Within HSE06 hybrid DFT, BaCa2Mg (P4/mmm) is found to have a bulk modulus of 15 GPa.

Within DFT (PBEsol), Sr2AuP (Fm-3m) is found to have a bulk modulus of 51 GPa.

Within rVV10, CdGe2Br6 (C2/m) is found to have a bulk modulus of 21 GPa.

CaLa2SnN (P4/mmm) was studied in DFT (PBEsol), where its bulk modulus equals 72 GPa.

Within DFT (PBEsol), HfAuCuIn (F-43m) is found to have a bulk modulus of 144 GPa.

ScBiSbInO6 (R3) was studied in MACE-MPA-0 (machine-learned potential), where its bulk modulus equals 56 GPa.

Y3Sb2Te (P-3m1) was studied in DFT (PBEsol), where its bulk modulus equals 65 GPa.

Within PET-OMat-S (machine-learned potential), MnVFe10 (C2/m) is found to have a bulk modulus of 153 GPa.